| Crystal | Symmetry | System | Theory | Remark | Result |
|---|---|---|---|---|---|
| gaseous Ti(iPr)4 | - | - | PBE0-D3(BJ) | - | d_Ti-C (central atom-ligand bond) 2.083 Å; intrinsic atomic orbital charge on the central Ti 1.36 e; net atomic charge of the central titanium atom by Bader partitioning 1.88 e |
| Ru | P6_3/mmc, #194 | under [2-1-10] uniaxial tensile stress | RPBE | the same calculation in r2SCAN missed its lab check | ideal tensile strength (first maximum of the true stress) 27.5 GPa |
| Cl on O's site in amorphous In-Ga oxide (In:Ga = 3:1) | - | at an O site originally bonded to Ga at 1.89 Å, Ga at 1.98 Å, In at 2.15 Å, In at 2.45 Å | HISS | a learned potential made the glass; not checked against measurements; one site in one model; the ion has left its site, so it's more like an interstitial near a neutral vacancy; includes a lasting rearrangement of the glass | (-/+) CTL below the CBM -1.31 eV |
| gas-phase reaction Sn(OMe)4 + NH3 → Sn(NH2)(OMe)3 + MeOH | - | - | ωB97M-V//PBE0-D3(BJ) | not checked against measurements | ΔH(298 K) of reaction 13.7 kJ mol⁻¹; reaction Gibbs energy, ΔrG, at T = 298 K and p = 1 bar 6 kJ mol⁻¹; reaction Gibbs energy, ΔrG, at T = 500 K and p = 1 bar -1 kJ mol⁻¹; reaction Gibbs energy, ΔrG, at T = 700 K and p = 1 bar -8 kJ mol⁻¹ |